Calculations on Cd substituting for In in Rh7In (Fm-3m) (1 in 4) with HSE06 hybrid DFT yield a substitution energy E<sub>sub</sub> of 1.18 eV.
Calculations on a thin film exposing the (100) face of Lu<sub>2</sub>Ni<sub>2</sub>In (thickness ≈ 7 Å, Sc substituted for the outermost Lu) with DFT (PBEsol) yield a mean nearest-neighbor separation of 2.552 Å, a vertical height h between the lowest and highest atoms of 5.546 Å and a substituent–host nearest-neighbor distance in the film of 2.484 Å.
With r2SCAN meta-GGA, we obtain for monoclinic ordered Nb<sub>0.5</sub>Ta<sub>1.5</sub>C (C2/m) a mean Nb–neighbor distance (3 nearest neighbors) of 2.195 Å.
Calculations on trigonal ordered Ta<sub>0.25</sub>Nb<sub>0.75</sub>Se<sub>2</sub> (P-3m1) with BEEF-vdW yield a D(E) averaged from about 0.4 eV below to about 0.4 eV above E<sub>F</sub> of 0.560 states/eV per atom and an enthalpy of mixing ΔH<sub>mix</sub> from the P-3m1 end members TaSe<sub>2</sub> and NbSe<sub>2</sub> of -1.570 meV atom⁻¹.
With PET-OMAD-S (machine-learned potential), we obtain for monoclinic Rb<sub>2</sub>SrSn<sub>2</sub>S<sub>4</sub> (C2/m) a bulk modulus B of 23 GPa.
With HSE06 hybrid DFT, we obtain for the (0001) face of trigonal WCuAl (P3<sub>1</sub>12) (10.6 Å slab) a calculated energy gap of 0.00 eV.
Calculations on an aluminum-for-nickel substitution (Al<sub>Ni</sub>) in hexagonal trinickel silicide (P6<sub>3</sub>/mmc) (on 1 of 18 sublattice sites) with DFT (PBEsol) yield a substitution energy E<sub>sub</sub> of -0.39 eV.
With r2SCAN+D3(BJ), we obtain for monoclinic ordered PtS<sub>0.5</sub>Se<sub>1.5</sub> (P2<sub>1</sub>/m) (remark: doubtful: the gap is so narrow that the bands may be crossed or inverted) a calculated smallest direct gap of 0.256 eV.